{"formula": "Mo4N2H", "sg": "P-3m1", "case": "(0001) surface", "xc": "r2SCAN meta-GGA", "surface energy [J/m²]": 2.57}